{"formula": "VFeCo4B8", "sg": "C2/m", "xc": "DFT-PBEsol", "ΔHf [eV atom⁻¹]": -0.5}
{"formula": "(10-10)-oriented Fe3Al2Ge surface", "sg": "P6_3/mmc", "case": "8.4 Å slab", "xc": "HSEsol", "DOS within ~0.2 eV of EF [states/eV per atom]": 0.237, "degree of spin polarisation around EF [%]": -4.88, "max. atomic spin moment ms [μ_B]": 2.932}
{"formula": "Th2Pd2In", "sg": "P4/mbm", "case": "neutral In vacancy, 30 atoms/cell", "xc": "DFT-PBEsol", "DOS within ~0.4 eV of EF [states/eV per atom]": 0.743}
{"formula": "Hf3Ru4In", "sg": "C2/m", "xc": "hybrid DFT (HSE06)", "volume [A^3/atom]": 17}
{"formula": "Ca2AuGa", "sg": "Amm2", "case": "(010) surface, 8.2 Å film", "xc": "r2SCAN+SOC", "E_surf [J m-2]": 0.8}
{"formula": "NbIr4Al5", "sg": "P4/mmm", "case": "(101) surface, 8.7 Å film", "xc": "rev-vdW-DF2", "remark": "doubtful: it includes the strain energy of another functional's geometry", "E_surf [J m-2]": 2.8}
{"formula": "La2RhGa", "sg": "P21/m", "xc": "DFT (r2SCAN)", "calculated band gap Eg [eV]": 0.0}
{"formula": "RbK2SbBr6", "sg": "R3", "case": "Cl substituting for Br (site 2 of 2), 1 in every 18 substituted", "xc": "DFT (r2SCAN)", "ΔE_sub [eV]": -0.3}
{"formula": "ordered Ga0.625Al0.375P", "sg": "Pmm2", "case": "neutral P vacancy (site 2 of 5), 32 atoms/cell", "xc": "hybrid DFT (HSE06)", "calculated HOMO-LUMO energy gap ΔEHL [eV]": 0.000}
{"formula": "Ni2InTe", "sg": "Pbcm", "xc": "PET-OMat-S (machine-learned potential)", "modulus of rigidity (Hill average) [GPa]": 39.05, "Young's modulus (Voigt–Reuss–Hill average) [GPa]": 103.1, "ν (Hill average)": 0.320, "polycrystalline longitudinal sound velocity [km/s]": 4.202, "transverse acoustic velocity vT in polycrystalline form [km/s]": 2.160, "elastic Debye temperature θD [K]": 275.6}
{"formula": "A15 Cr3Si", "case": "Nb substituting for Cr, 1 in every 24 substituted", "xc": "r2SCAN+rVV10", "ΔE_sub [eV]": 0.4}
{"formula": "(11-20)-oriented MgY2CoO6 surface", "sg": "R-3", "case": "8.1 Å slab", "xc": "DFT (r2SCAN)", "remark": "doubtful: the reference from which the result counts may be unsound", "E_surf [J m-2]": 1.2}
{"formula": "MgVO3", "sg": "Cmcm", "xc": "GW (G0W0@r2SCAN)", "remark": "doubtful", "calculated widest band gap in the vicinity of the Fermi level [eV]": 3.710}
{"formula": "TaNb2WP4", "sg": "Pmm2", "case": "neutral Nb vacancy (site 1 of 2), 32-site supercell, all Δμ = 0 relative to the elemental phases", "xc": "hybrid DFT (HSE06)", "remark": "doubtful: it includes the strain energy of another functional's geometry", "formation energy [eV]": 4.4}
{"formula": "(110)-oriented GaVO4 surface", "sg": "Cmcm", "case": "9.2 Å slab", "xc": "hybrid DFT (HSE06)", "average distance from each atom to its closest neighbor [Å]": 1.704, "distance between the top and bottom atomic planes of the slab [Å]": 7.801, "shortest interatomic distance [Å]": 1.601}
{"formula": "(010)-oriented ordered Si0.5Ge0.5O2 surface", "sg": "Cmmm", "case": "12.3 Å slab", "xc": "PBEsol+D3", "valence band maximum below the vacuum level [eV]": 7.8}
{"formula": "(110)-oriented NiCuAl2 surface", "sg": "Fm-3m", "case": "6.2 Å slab", "xc": "r2SCAN+rVV10", "E_surf [J m-2]": 1.7}
{"formula": "MnPtSe4", "sg": "C2/m", "xc": "TM", "remark": "not the ground state", "max. atomic spin moment ms [μ_B]": 3.150}
{"formula": "(100)-oriented ordered InAs0.5Sb0.5 surface", "sg": "P4/nmm", "case": "5.7 Å slab", "xc": "DFT (r2SCAN)", "remark": "doubtful", "DOS within ~0.2 eV of EF [states/eV per atom]": 0.410}
{"formula": "ZrSnS4", "sg": "P2_1/m", "case": "two-dimensional (2D) nanosheet, thickness of 2 layers", "xc": "r2SCAN+D3(BJ)", "EA [eV]": 5.4}
{"formula": "In6N2P3Sb", "sg": "Pm", "case": "S substituting for P (site 2 of 3), 1 in every 6 substituted", "xc": "DFT (r2SCAN)", "DOS within ~0.4 eV of EF [states/eV per atom]": 0.143}
{"formula": "NbWS2Te2", "sg": "Cm", "case": "sheet, 2 layers", "xc": "r2SCAN+D3(BJ)", "average distance from each atom to its closest neighbor [Å]": 2.521, "vertical height h between the lowest and highest atoms [Å]": 10.86, "avg. interlayer spacing [Å]": 6.910}
{"formula": "CrWOs6", "sg": "P-3m1", "xc": "DFT-PBEsol", "DOS within ~0.4 eV of EF [states/eV per atom]": 0.794}
{"formula": "TaTe4", "sg": "P4/mcc", "xc": "optB86b-vdW", "ΔHf [eV atom⁻¹]": -0.2}